formula	space group	case	theory	remark	result	observed
CuLuNO	P4/mmm	-	LDA	-	average DOS within approximately ±0.2 eV of the Fermi level 0.537 states/eV per atom; average electron speed at the Fermi level 3.508 10⁵ m/s	-
AlCu2Ti	P4/mmm	-	r2SCAN+rVV10	-	average DOS within approximately ±0.2 eV of the Fermi level 0.759 states/eV per atom; average electron speed at the Fermi level 3.536 10⁵ m/s	-
Cu2Ge2MgSr	P-3m1	-	SCAN	-	average DOS within approximately ±0.2 eV of the Fermi level 0.401 states/eV per atom	-
Y2Ir2In	Immm	+1.5% biaxial strain in the (100) plane	optB88-vdW	-	average DOS within approximately ±0.2 eV of the Fermi level 0.687 states/eV per atom	-
Al3PtRhRu	Amm2	+1.5% biaxial strain in the (001) plane	HSE12	-	average DOS within approximately ±0.2 eV of the Fermi level 0.144 states/eV per atom; elastic strain energy 7.500 meV per atom; avg. in-plane stress (+ = tension) 5.821 GPa	-
AgCs2F6K	Fm-3m	-	PBEsol	doubtful: a missing or small moment may come from starting with too little spin, or none	average DOS within approximately ±0.2 eV of the Fermi level 1.031 states/eV per atom	-
AuSnSb2	Cmmm	-	HSE06	-	average DOS within approximately ±0.2 eV of the Fermi level 0.414 states/eV per atom; average electron speed at the Fermi level 9.892 10⁵ m/s	-
SrYGa	I4/mmm	-	r2SCAN	-	average DOS within approximately ±0.2 eV of the Fermi level 0.265 states/eV per atom	-
AgCo2Ru	P3m1	at 9 GPa	optB86b-vdW	-	average DOS within approximately ±0.2 eV of the Fermi level 0.917 states/eV per atom; average electron speed at the Fermi level 3.244 10⁵ m/s; spin polarisation of the electronic states near the Fermi level -3.18 %; maximum atom-resolved spin moment 1.626 μB	-
LiBaTlSb2	I-4m2	on the lattice of LiBaInSb2	PBEsol	-	average DOS within approximately ±0.2 eV of the Fermi level 0.208 states/eV per atom	-
CuMoPt	P-6m2	-	SCAN+rVV10	-	average DOS within approximately ±0.2 eV of the Fermi level 0.391 states/eV per atom; average electron speed at the Fermi level 5.530 10⁵ m/s	-
Mg2ZrN2	P-3m1	-2% uniaxial strain along [0001]	r2SCAN	-	average DOS within approximately ±0.2 eV of the Fermi level 0.224 states/eV per atom; elastic strain energy 3.982 meV per atom; uniaxial stress (tension positive) -4.702 GPa	-
CaCdLaAg	P4mm	-	BEEF-vdW	-	average DOS within approximately ±0.2 eV of the Fermi level 0.880 states/eV per atom; average electron speed at the Fermi level 3.201 10⁵ m/s	-
Li2PtSb	F-43m	-	rev-vdW-DF2	-	average DOS within approximately ±0.2 eV of the Fermi level 0.319 states/eV per atom; average electron speed at the Fermi level 8.003 10⁵ m/s	-
Al6Y2Zr	P6/mmm	on the lattice of Sc2ZrAl6	LDA	-	average DOS within approximately ±0.2 eV of the Fermi level 0.313 states/eV per atom	-
La2AgZn3	Cm	-	r2SCAN	-	average DOS within approximately ±0.2 eV of the Fermi level 0.799 states/eV per atom; direction-averaged Drude plasma frequency 3.482 eV; bulk resistivity × MFP, directional mean 15.51 10⁻¹⁶ Ω m²	-
DyIrSi3	I4mm	-	r2SCAN	doubtful: the cells may be in different spin or electronic states, so their differences needn't come from the stated change	average DOS within approximately ±0.2 eV of the Fermi level 1.280 states/eV per atom; spin polarisation of the electronic states near the Fermi level -81.50 %; maximum atom-resolved spin moment 4.531 μB	ordered moment = 8.7 μB (for Dy, average moment, incommensurate modulated structure, 161Dy Mossbauer)
CdSiSr2	Amm2	on the lattice of Sr2InSi	WC	-	average DOS within approximately ±0.2 eV of the Fermi level 0.714 states/eV per atom; average electron speed at the Fermi level 2.314 10⁵ m/s	-
TaV3P2	I4mm	-	LDA	-	average DOS within approximately ±0.2 eV of the Fermi level 0.840 states/eV per atom	-
cubic BaO3Os	-	at 4 GPa	BEEF-vdW	-	average DOS within approximately ±0.2 eV of the Fermi level 0.872 states/eV per atom	-
AlGa2N2P	P3m1	-2% biaxial strain in the (11-20) plane	HSEsol	-	average DOS within approximately ±0.2 eV of the Fermi level 0.032 states/eV per atom	-
Cu2TeY2	P-6m2	-	r2SCAN	-	average DOS within approximately ±0.2 eV of the Fermi level 0.596 states/eV per atom; direction-averaged Drude plasma frequency 3.283 eV; in-plane Drude plasma frequency 3.905 eV; Drude ħω_p (c-axis component) 1.356 eV; bulk resistivity × MFP, directional mean 19.80 10⁻¹⁶ Ω m²; product of resistivity and electron mean free path in the ab plane 14.70 10⁻¹⁶ Ω m²	-
CrNi8Re	P4/m	-	r2SCAN	-	average DOS within approximately ±0.2 eV of the Fermi level 0.996 states/eV per atom	-
AlGeW4	I422	on the lattice of Ta4AlGe	SCAN+rVV10	-	average DOS within approximately ±0.2 eV of the Fermi level 0.699 states/eV per atom	-
AlCuV	I4mm	on the lattice of TaCuAl	r2SCAN	-	average DOS within approximately ±0.2 eV of the Fermi level 0.618 states/eV per atom; average electron speed at the Fermi level 3.103 10⁵ m/s; direction-averaged Drude plasma frequency 3.432 eV; in-plane Drude plasma frequency 4.016 eV; bulk resistivity × MFP, directional mean 13.90 10⁻¹⁶ Ω m²; product of resistivity and electron mean free path in the ab plane 10.10 10⁻¹⁶ Ω m²	-
WSnS2Se2	P-3m1	-	PBEsol+SOC	-	average DOS within approximately ±0.2 eV of the Fermi level 0.245 states/eV per atom	-
Ba2Cd3Ge4Zn	C222	-	LDA	-	average DOS within approximately ±0.2 eV of the Fermi level 0.216 states/eV per atom	-
BaLi2Ni3	P6/mmm	-	LDA (VWN)	-	average DOS within approximately ±0.2 eV of the Fermi level 0.462 states/eV per atom	-
L12 TiCo3	Pm-3m	-0.75% biaxial strain in the (001) plane	PBEsol	doubtful: the cells may be in different spin or electronic states, so their differences needn't come from the stated change	average DOS within approximately ±0.2 eV of the Fermi level 1.323 states/eV per atom; average electron speed at the Fermi level 2.438 10⁵ m/s; spin polarisation of the electronic states near the Fermi level -19.06 %; maximum atom-resolved spin moment 0.199 μB; elastic strain energy -4.108 meV per atom; avg. in-plane stress (+ = tension) -0.466 GPa	-
SeTi	P6_3/mmc	+1% uniaxial strain along [0001]	PBEsol+D3(BJ)	-	average DOS within approximately ±0.2 eV of the Fermi level 0.475 states/eV per atom; average electron speed at the Fermi level 2.566 10⁵ m/s; elastic strain energy 1.117 meV per atom; uniaxial stress (tension positive) 2.269 GPa	-
GaIrZr4	I422	-	LDA	-	average DOS within approximately ±0.2 eV of the Fermi level 0.896 states/eV per atom	-
Nb3Ru	Fm-3m	at 5 GPa	HSE06	-	average DOS within approximately ±0.2 eV of the Fermi level 0.454 states/eV per atom; average electron speed at the Fermi level 6.481 10⁵ m/s	-